Simulation summary

Q: What does ωB97M-V/SMD//B3LYP-D4 give for the first intermediate in the aqueous cleavage of the B-N bond of B(NH2)2-NHB(NH2)2 (a cluster model of boron nitride) by water (helped by H3PO4) (3 further explicit waters, etchant at 1 mol/L, associative path; at this point: adduct)?
A: The B(central)–N(leaving) Wiberg index is 0.84, the intrinsic atomic orbital (IAO) charge on the B center is 0.77 e, the IAO charge on the leaving N is -0.82 e and the Wiberg bond index of the newly formed B–O bond is 0.79.

Q: What does ωB97M-V/SMD//B3LYP-D4 give for the fourth intermediate in the aqueous cleavage of the B-N bond of B(NH2)2-NHB(NH2)2 (a cluster model of boron nitride) by acid hydrolysis with H3O⁺ (3 further explicit waters, etchant at 1 mol/L, associative path; at this point: adduct)?
A: The B(central)–N(leaving) Wiberg index is 0.69, the intrinsic atomic orbital (IAO) charge on the B center is 0.83 e, the IAO charge on the leaving N is -0.69 e and the Wiberg bond index of the newly formed B–O bond is 0.97.